Computed values

Calculations on an O atom (of a hydroxyl; neighbours Ga at 1.87 Å (which has 4 O), Zn at 2.10 Å (5 O); H at 0.985 Å; 0.98 Å from the defect) at interstitial H (charge +1; as a hydroxyl; nearest metals Ga at 2.4 Å, Ga at 2.8 Å, Ga at 2.8 Å, Zn at 2.8 Å and Ga at 2.9 Å) in amorphous In-Ga-Zn-O (In:Ga:Zn = 1:2:1) with r²SCAN (remark: not checked against measurements; a learned potential made the glass; includes a lasting rearrangement of the glass; without the cell's charged background, about 0.2 eV higher per unit of positive charge; with the core hole its sign may differ) yield a ΔE_B(O 1s, initial state) with respect to the pristine-film O average of 0.53 eV and an initial-state oxygen 1s core-electron binding energy minus that of the same atom without the defect of 1.26 eV.
Calculations on the band of the O-H stretch of weakly hydrogen-bonded OH bonded to Si (the higher in wavenumber of 2 such; 3 modes per cell) at the reacting site before the step O-H* + Hf(OMe)4 → O-Hf(OMe)3* + MeOH on α-cristobalite SiO2(101) with a single-silanol density of 4.9 nm⁻² (1.6 nm² cell) with r2SCAN+rVV10 (remark: such values missed their lab check in r2SCAN+rVV10) yield an intensity-weighted mean harmonic frequency of 3773 1/cm and a harmonic frequency with H replaced by D of 2747 1/cm.
Calculations on the band of the Si-O stretch of O bonded to two Al and Si (one mode per cell) at the reacting site after the step O-H* + SiPh(OMe)3 → O-SiPh(OMe)2* + MeOH on hydroxylated α-Al2O3(0001) surface with 15.3 bridging OH groups per nm² (1.4 nm² cell) with r2SCAN+rVV10 (remark: the product may have lower forms) yield a mean length of the bonds involved in the stretch of 1.613 Å, a Cartesian harmonic force constant k coupling the two atoms along their bond of 27.7 eV/Å² and a portion of the band attributable to the stated motion of 79 %.
Calculations on the gas-phase reaction Ru(C2H5)Cp(CO)2 + Si(CH3)(OSiH3)3 → Ru(C2H5)(CH3)(CO)2 + Si(OSiH3)3(cyclo[CHCHCHCHCH]) (second reactant: a molecular model of a methyl; surface modeled: a low-k organosilicate) with ωB97X-D3(BJ) (remark: another of the model's groups binds in the highest saddle, which may lie too low) yield a molar activation entropy from infinitely separated reactants along the singlet reaction path at 1 bar and 298 K of -233.1 J/(mol K) and a zero-point energy correction to the activation enthalpy from separated reactants (singlet pathway) of 3.6 kJ mol⁻¹.
Calculations on the reaction Hf(NH3)CpCl3* → Hf(NH2)CpCl3* + H* on Hf/N-terminated HfN(100) with RPBE//rev-vdW-DF2 (remark: this method puts whole depositions too far uphill; an adsorbate's ring lies on the surface, and has nearly left its metal) yield a reaction energy for separately adsorbed reactants and products of -1.16 eV.
With LDA, we obtain for CaTiO3 perovskite with 1 W on Ti sites and 1 calcium vacancy per 8 f.u. (lowest arrangement found, stress-free, space group P1, pseudocubic axes a ≤ b ≤ c) (remark: not checked against measurements; the perovskite cell's tilts and polarity may come from its cation order; includes local shifts around the defects) a polar displacement parallel to a averaged over titanium sites of 0.027 Å, a site-averaged Ti polar displacement δ_b of 0.022 Å and a mean polar displacement Δ_Ti along c of 0.042 Å.
Calculations on an O atom (bonded to 1 Ga and 3 Zn; 3.69 Å from the defect) at an O vacancy holding two H (charge +2; as one H on metal and a hydroxyl; the missing O was bonded to 1 Ga and 3 Zn; nearest metals Ga at 1.7 Å, Zn at 2.1 Å, Zn at 2.1 Å, Zn at 2.3 Å and Zn at 3.4 Å) in amorphous ternary oxide containing gallium and zinc in a mole ratio of 1 to 5 with HSE06 on r2SCAN geometries (remark: such values missed their lab check; a learned potential made the glass) yield a nuclear quadrupole coupling constant C_Q of ¹⁷O of 2.44 MHz.
Calculations on the reactant complex of the gas-phase abstraction Rh(EtCp)(chd) + OH → Rh(cyclo[C(CH2CH2)CHCHCHCH])(chd) + H2O (doublet; chd: 1,3-cyclohexadiene) with ωB97X-D3(BJ) yield a distance between the C and H atoms whose bond is broken in the reaction of 1.10 Å, a MBO of the C–H bond that breaks in the reaction of 0.96, an O–H distance (bond formed in the reaction) of 2.48 Å and a Mayer bond order for the oxygen–hydrogen bond established in the course of the reaction of 0.00.
Calculations on gaseous GeH(CF3) (name: hydrido(trifluoromethyl)germanium) with binary-encounter-Bethe (BEB) theory on G0W0 levels//ωB97X-D3(BJ) (remark: not checked against measurements) yield a total ionisation cross section σ_ion for 12 eV electrons of 0.291 Å², a total ionisation cross section σ_ion for 15 eV electrons of 0.939 Å², a total ionisation cross section σ_ion for 20 eV electrons of 2.39 Å², a total ionisation cross section σ_ion for 30 eV electrons of 5.12 Å², a total ionisation cross section σ_ion for 50 eV electrons of 7.68 Å² and a total ionisation cross section σ_ion for 70 eV electrons of 8.55 Å².
With HSE06 (partly with r2SCAN force constants) + T-matrix, we obtain for Sn(Si) in diamond cubic Si [Fd-3m] (neutral) (remark: not checked against measurements) a lowest resonance frequency in phonon scattering from the phase shifts, including broad resonances of 2.7 THz.
With LAK on r2SCAN geometries, we obtain for an In atom (neighbours O at 2.11, 2.18, 2.21, 2.21, 2.22 and 2.53 Å; nearest metal Zn at 2.91 Å; 3.64 Å from the defect) at an O vacancy with one H 3.6 Å away (charge 0; as H on metal; the missing O was bonded to 2 In and 2 Zn; the metals nearest to the vacant site are In at 1.9 Å, In at 2.2 Å, Zn at 2.3 Å, Zn at 2.5 Å and In at 3.5 Å) in amorphous In-Ga-Zn-O (In:Ga:Zn = 1:1:4) (remark: not checked against measurements; a learned potential made the glass; it may ionize in a larger cell; the isotropic part lacks core polarization; this form is never the stable one in HSE06) an A_iso(¹¹⁵In) of 33.3 MHz, a smallest-magnitude principal value of the ¹¹⁵In hyperfine tensor of 31.9 MHz, a second-strongest principal hyperfine coupling to the indium-115 nucleus of 32.3 MHz and a principal value of A(¹¹⁵In) with the largest magnitude of 35.7 MHz.
With HSE, we obtain for Na(Ga) in Ga7AlAs8 [F-43m] (an ordered alloy, on the 24g site with 4 As neighbours at a mean 2.46 Å, with the pure elements as reservoirs) (remark: a lower state may be missing; not checked against measurements) a formation energy ΔE_f with the Fermi level at the center of the bandgap of 2.41 eV, a defect charge state q (E_F at midgap) of -2 e, an energy of formation for net charge 0 with the electron chemical potential at the VBM of 2.87 eV, an energy of formation for net charge -1 with the electron chemical potential at the VBM of 3.19 eV and an energy of formation for net charge -2 with the electron chemical potential at the VBM of 3.90 eV.
Calculations on the Cl-decorated V_O near the interface between the (100) face of orthorhombic Hf0.5Zr0.5O2 and amorphous Al2O3 (0.0 Å into the amorphous Al2O3 from interface 1) with HISS (remark: one site in one model; a lower structure may be missing; not checked against measurements) yield a passivation energy E_pass (Cl2-molecule reference, negative = exothermic) at midgap Fermi level of orthorhombic Hf0.5Zr0.5O2 of -0.10 eV and a passivation reaction energy (negative if exothermic) from HCl, releasing 1/2 H2 (Fermi level at mid-gap of orthorhombic Hf0.5Zr0.5O2) of 0.92 eV.
Calculations on Ru replacing Ni at the Σ11 (113)[1-10] STGB in fluorite-structure NiSi2 (one solute atom per 0.72 nm²) with r²SCAN (remark: not checked against measurements; the cut leaves faces that lie above the crystal's plain ones) yield a Rice-Wang ΔW_sep per solute, most favorable free-surface site on either side of the fracture (< 0 embrittling) of 0.84 eV, a ΔW_sep per unit area with the solute on its preferred fracture surface, at the most stable site of 0.19 J/m^2 and a FS segregation energy of the solute from a substitutional site in bulk NiSi2, minimum-energy site on either fracture surface (negative = bound) of 0.74 eV.
Calculations on an O atom (bonded to 2 In and 2 Zn; to 1 In and 2 Zn without the defect; 3.86 Å from the defect) at an O vacancy holding two H (charge +2; as one H on metal and a hydroxyl; the missing O was bonded to 3 In; nearest metals In at 1.9 Å, In at 2.3 Å, In at 2.7 Å, Zn at 3.3 Å and Zn at 3.4 Å) in amorphous ternary oxide containing indium and zinc in a mole ratio of 1 to 1 with r²SCAN (remark: such values missed their lab check; a learned potential made the glass; includes a lasting rearrangement of the glass; the sign means little, as η is near 1) yield a nuclear quadrupole coupling constant C_Q of ¹⁷O of 2.41 MHz and a quadrupolar asymmetry parameter η_Q of 0.98.
Calculations on Ru substituting for Si at the (103)[010] symmetric tilt grain boundary in C11b MoSi2 (one solute atom per 0.99 nm²) with GGA-PBEsol (remark: not checked against measurements; the solute relaxes over 1 Å off that site) yield an energy of the solute at its most stable segregation site minus that on a substitutional site in bulk MoSi2 of -2.06 eV.